First-principles data

[PET-OMat-S (machine-learned potential)] AlRu3Ti2 (P4/mmm): lowest optical phonon frequency at Γ (imaginary shown as negative) = 113.0 1/cm